Simulation summary

Formula  Symmetry  Theory  Average La-site bond length (6 nearest neighbors) [Å]
monoclinic LaO<sub>7</sub>Si<sub>2</sub>Y  C2, #5  DFT (PBE)  2.446
ScLaSi2O7  C2  DFT (PBEsol)  2.421
LaSc2AlN4  P2/m  DFT (PBE)  2.469
monoclinic Ga<sub>2</sub>LaN<sub>12</sub>Sc<sub>8</sub>Y  C2/m, #12  DFT (r2SCAN)  2.391
Ba2LaNbO6  C2/m  DFT (PBEsol)  2.370